formula, symmetry, system, theory, average nearest-neighbour interatomic distance [Å], geometric slab thickness excluding atomic radii [Å], minimum nearest-neighbour distance [Å]
ScInAl2O6, "P-3m1, no. 164", "(10-10) surface, 5.6 Å film", DFT-PBEsol, 1.887, 4.820, 1.750